First-principles data

When SbF3 (orthorhombic, Ama2) is measured, the density is 4.38 g/cm³ (298 K). We ran HSE06+D3 on SbF3 (Pnma) and found that its computed least direct gap is 5.80 eV, its density is 4.68 g/cm³ and its energy above competing phases is -77 meV/atom.

We ran DFT (r2SCAN) on Fe2Sr2LiN3 (C2/c, no. 15) and found that its computed least direct gap is 0.84 eV.

We ran hybrid DFT (HSE06) on Sr2LiNaH6 (Fm-3m, no. 225) and found that its computed least direct gap is 2.69 eV.

We ran hybrid DFT (HSE06) on dibarium silicide (Fm-3m, no. 225) and found that its computed least direct gap is 0.39 eV, its density is 3.93 g/cm³ and its energy above competing phases is 31 meV/atom.